revPBE predicts that monoclinic Pb₃Hf₂SnO₉ (Cm, monoclinic) (remark: doubtful) has a directionally averaged hole effective mass (harmonic mean) of 0.926 m_0.